r2SCAN gives the Sr-In compound SrIn8 (#139) a net magnetic moment of 0.00 μB/atom.
r2SCAN+rVV10 gives Na2Li2SeS (#187) a net magnetic moment of 0.00 μB/atom.
r2SCAN+rVV10 predicts that NaTaXe2Cl6 (#225) has a net magnetic moment of 0.00 μB/atom.
HSE06 gives KMoO3F (#187) a net magnetic moment of 0.00 μB/atom.
rev-vdW-DF2 gives (HF)(NF3) (#4) a net magnetic moment of 0.00 μB/atom.
r2SCAN gives HfZrPdN (hafnium zirconium palladium nitride) (#63) a net magnetic moment of 0.00 μB/atom.
r2SCAN+U gives NaLi2CoF6 (R3) a net magnetic moment of 0.00 μB/atom.
r2SCAN+rVV10 gives CaGe2Br6 (#162) a net magnetic moment of 0.00 μB/atom.
r2SCAN predicts that Na6SrSb2S9 (#148) has a net magnetic moment of 0.00 μB/atom.
r2SCAN gives K2Se3 (Cmc21) a net magnetic moment of 0.00 μB/atom.
r2SCAN+D4 gives H5IO3 (P21) a net magnetic moment of 0.00 μB/atom.
HSE06+D3 predicts that anatase-type tantalum oxynitride has a net magnetic moment of 0.00 μB/atom.
HSE06 gives Ba2LuBiO6 (barium lutetium bismuth oxide) (#148) a net magnetic moment of 0.00 μB/atom.
r2SCAN+rVV10 gives CsLiMoSe4 (cesium lithium molybdenum selenide) (#82) a net magnetic moment of 0.00 μB/atom.
PBE predicts that the Lu-In-Al compound LuInAl2 (#123) has a net magnetic moment of 0.00 μB/atom.
r2SCAN+rVV10 predicts that Ba3Ta2S8 (barium tantalum sulfide) (#10) has a net magnetic moment of 0.00 μB/atom.